Relaxed structures from a DFT study of As on N's site next to interstitial Li in GaN (P63mc)

They can include metastable forms, forms that only their symmetry keeps from distorting, and reference structures, such as a clean host or a free molecule. Many lattices were held, and may come from another functional. Learned potentials proposed many of the starting structures, and made any amorphous part.

A supercell with the defect (1 As, 78 Ga, 1 Li and 77 N atoms, charge +1), relaxed in r2SCAN:
157
Lattice="11.1438 -2.7574 5.1846 -1.592 -8.2721 10.3692 6.3679 -5.5148 -10.3692" pbc="T T T"
N 7.946 -6.441 -8.407
Ga 6.353 -7.363 -7.764
N 6.369 -7.356 -5.819
N 12.742 -7.359 -5.823
N 9.55 -7.349 -5.829
N 4.786 -4.603 -5.823
Ga 6.365 -9.191 -5.183
Ga 9.55 -9.182 -5.185
Ga 4.777 -6.441 -5.188
Ga 7.959 -6.435 -5.184
Ga 11.147 -6.439 -5.2
N 11.153 -6.441 -3.259
N 3.235 -3.8 -3.253
N 6.373 -9.191 -3.229
N 9.577 -9.161 -3.234
N 12.741 -9.181 -3.227
N 15.911 -9.189 -3.207
N 4.793 -6.475 -3.24
N 7.967 -6.433 -3.234
N 6.379 -3.682 -3.227
Ga 11.156 -10.086 -2.591
Ga 14.32 -10.106 -2.581
Ga 4.734 -10.025 -2.595
Ga 7.994 -10.047 -2.586
Ga 6.384 -7.359 -2.592
Ga 15.92 -7.353 -2.583
Ga 9.566 -7.333 -2.594
Ga 12.74 -7.344 -2.6
Ga 4.828 -4.669 -2.591
Ga 7.971 -4.6 -2.594
N 3.187 -7.342 -0.652
N 11.105 -4.615 -0.729
N 6.4 -12.831 -0.583
N 4.779 -10.104 -0.645
N 7.963 -10.079 -0.633
N 11.138 -10.114 -0.64
N 14.319 -10.103 -0.634
N 6.366 -7.346 -0.639
N 9.552 -7.346 -0.644
N 12.73 -7.345 -0.642
N 4.777 -4.596 -0.639
N 7.96 -4.6 -0.644
N 3.232 -1.825 -0.582
Ga 11.137 -11.952 -0.006
Ga 4.763 -11.932 0.027
Ga 14.315 -11.938 -0.001
Ga 3.187 -9.178 -0.015
Ga 6.361 -9.175 0.006
Ga 9.561 -9.173 0.005
Ga 12.73 -9.183 0
Ga 4.775 -6.435 0.006
Ga 7.959 -6.434 0
Ga 11.138 -6.422 -0.008
Ga 14.335 -6.443 -0.027
Ga 3.187 -3.692 0.026
Ga 6.375 -3.691 0.003
Ga 9.555 -3.687 -0.006
Ga 1.508 -0.967 0.039
Ga 7.98 -11.863 0.081
N 11.132 -11.953 1.943
N 14.29 -11.912 1.946
N 3.203 -9.18 1.929
N 11.086 -6.502 1.949
N 1.613 -6.418 1.927
N 6.326 -3.674 1.949
N 9.56 -14.701 1.995
N 7.96 -11.951 1.994
N 4.772 -11.946 1.964
N 6.363 -9.195 1.954
N 9.534 -9.224 1.951
N 12.719 -9.184 1.95
N 4.768 -6.433 1.958
N 7.941 -6.443 1.954
N 3.171 -3.674 1.963
N 9.455 -3.684 1.952
Ga 6.357 -12.872 2.598
Ga 9.556 -12.862 2.618
Ga 12.726 -12.864 2.588
Ga 4.776 -10.107 2.598
Ga 7.945 -10.109 2.609
Ga 11.138 -10.115 2.588
Ga 14.314 -10.087 2.584
Ga 3.179 -7.354 2.591
Ga 6.354 -7.359 2.591
Ga 9.508 -7.403 2.593
Ga 12.716 -7.353 2.59
Ga 1.589 -4.597 2.606
Ga 4.754 -4.596 2.597
Ga 7.886 -4.606 2.596
Ga 3.179 -1.839 2.596
Ga 6.376 -1.848 2.607
Ga 10.896 -4.732 2.699
N 14.343 -15.633 4.545
N 6.365 -12.874 4.542
N 12.74 -12.866 4.541
N 1.643 -10.14 4.457
N 4.784 -10.112 4.549
N 7.953 -10.111 4.546
N 11.146 -10.105 4.541
N 6.365 -7.356 4.542
N 9.535 -7.364 4.543
N 12.733 -7.333 4.542
N 4.767 -4.591 4.545
N 7.935 -4.599 4.549
N 9.555 -12.864 4.557
N 3.18 -7.356 4.556
N 1.593 -4.589 4.553
N 11.065 -4.639 4.627
Ga 12.74 -14.71 5.169
Ga 4.78 -11.952 5.186
Ga 7.951 -11.949 5.171
Ga 11.15 -11.945 5.178
Ga 3.188 -9.201 5.176
Ga 6.371 -9.189 5.187
Ga 9.542 -9.198 5.175
Ga 12.743 -9.182 5.166
Ga 11.121 -6.479 5.223
Ga 1.588 -6.427 5.179
Ga 4.783 -6.428 5.165
Ga 7.951 -6.436 5.188
Ga 6.354 -3.676 5.194
Ga 9.501 -3.672 5.224
N 12.743 -14.722 7.113
N 7.949 -11.941 7.114
N 11.153 -11.942 7.134
N 6.408 -9.183 7.138
N 9.548 -9.179 7.117
N 4.824 -6.405 7.12
N 7.967 -6.424 7.139
N 3.275 -9.192 7.15
N 1.639 -6.362 7.152
N 11.142 -6.446 7.161
Ga 9.53 -12.878 7.705
Ga 12.77 -12.883 7.705
Ga 11.153 -10.07 7.706
Ga 3.27 -7.307 7.715
Ga 1.849 -10.335 7.822
Ga 4.854 -10.118 7.785
Ga 7.983 -10.115 7.772
Ga 6.393 -7.351 7.778
Ga 9.545 -7.35 7.782
Ga -0.068 -7.016 7.823
Li 1.546 -8.297 8.966
N 11.148 -10.049 9.642
N 4.811 -10.122 9.739
N 7.974 -10.118 9.729
N 3.15 -7.372 9.714
N 6.359 -7.357 9.729
N 9.54 -7.337 9.73
Ga 11.151 -11.943 10.038
Ga 9.553 -9.177 10.343
Ga 6.395 -9.193 10.379
Ga 3.271 -9.217 10.451
As 11.151 -11.943 12.311
N 6.362 -9.19 12.327
N 9.47 -9.083 12.3
Ga 7.948 -10.117 12.963
